Calculated properties

## intermetallic Co7Cu (100) (Imm2), 4.9 Å thick layer
EAM (force field) results
γ_surf: 2.21 J m-2

## ordered MoSe0.5Te1.5 (P1), Cl_Se (site 1 of 2), 1-in-4 replacement
MACE-MPA-0 (machine-learned potential) results
remark: doubtful: it includes the strain energy of another functional's geometry
substitutional energy: 0.25 eV

## hafnium iron phosphide (HfFeP) (Pnma), (100) slab, 15.5 Å thick layer
MS-PBEl results
WF: 4.64 eV

## GeC (P3m1), Al_Ge (site 5 of 5), 1-in-15 replacement
GFN1-xTB (tight binding) results
theoretical largest energy gap near the Fermi level: 2.812 eV
theoretical energy of the lowest unoccupied state relative to the highest occupied state: 0.000 eV

## IrSbTe (001) (P213), 12.8 Å thick layer
vdW-DF-cx results
E_vac − E_CBM: 4.63 eV

## orthorhombic BeSiN2, Mg_Si, 1-in-16 replacement
r²SCAN results
total spin magnetic moment of the cell: 2 μ_B
max. atomic spin moment ms: 0.413 μ_B

## CsK2ScP2O8 (P-3m1), Sr_K, 1-in-4 replacement
DD-r2SCANH results
remark: doubtful: the k-mesh, or the interpolation on it, may be too coarse
theoretical energy of the lowest unoccupied state relative to the highest occupied state: 0.353 eV

## Ga2Al4As5Sb (R3), Ge substituting for Al (next to 4 As), 1 in 16
HSE results
remark: doubtful
total spin magnetic moment of the cell: 0.500 μ_B
max. atomic spin moment ms: 0.063 μ_B

## gold aluminum sulfide (AuAlS2) (P2/c), (110) slab, 15.7 Å thick layer
optPBE-vdW results
E_vac − E_CBM: 5.20 eV

## intermetallic IrRh4, (110) slab, film thickness ~8 Å, {210}-oriented with respect to the parent cubic axes, Pt in place of the outermost Rh
HSE results
WF: 5.17 eV

## intermetallic Ba4Mg5Y, (110) slab, approximately 12 Å thick, indexed in the ordered unit cell, with La on the outermost Ba sites
HSE results
WF: 3.33 eV

## CoTeI (Pmmn)
r²SCAN results
remark: doubtful: it includes the strain energy of another functional's geometry
formation energy from the elements: -0.22 eV per atom

## intermetallic Ta7Ir6 (10-11) (R-3m), 8.9 Å thick layer
r²SCAN results
γ_surf: 2.95 J m-2

## FeOCl-type ZrNCl
rVV10 results
remark: doubtful
average electron effective mass: 0.54 mₑ

## bismuth copper oxide (Bi2CuO4) (I4/mmm), (100) slab, 7.8 Å thick layer
HSE results
remark: doubtful: it includes the strain energy of another functional's geometry
γ_surf: 0.52 J m-2

## intermetallic Mn3Co2 (C2/m)
GGA-PBEsol results
V/N: 10.1 A^3/atom

## Cu2GeTeSe2 (Cmc21)
AM05 results
remark: doubtful: it includes the strain energy of another functional's geometry
enthalpy of mixing ΔH_mix from the Cmc21 end members Cu2GeSe3 and Cu2GeTe3: 2.477 meV atom⁻¹

## intermetallic Ga3Bi (P4mm)
DFT-LDA results
DOS near EF (about ±0.4 eV): 0.452 states/eV per atom

## intermetallic Pd3Al (P4/mbm)
GGA-PBEsol results
DOS near EF (about ±0.4 eV): 0.621 states/eV per atom

## YAl (Cmcm), (001) surface, 8.8 Å film
rev-vdW-DF2 results
DOS near EF (about ±0.2 eV): 0.793 states/eV per atom

## BaIr2Sn2 (P4/nmm), (100) surface, 9.1 Å film
HSE results
DOS near EF (about ±0.2 eV): 0.470 states/eV per atom

## magnesium indium nitride (Mg2InN) (R-3m), (11-20) slab, 4.8 Å thick layer
r2SCAN+D3(BJ)-ATM results
WF: 4.13 eV

## intermetallic FeRh2Al8 (001) (Immm), 16.0 Å thick layer
r²SCAN results
remark: not the ground state
γ_surf: 1.82 J m-2

## Ru5Pt7 (Cm), neutral C interstitial, 36-atom cell, Pt-rich
MACE-MPA-0 (machine-learned potential) results
E_form: 1.24 eV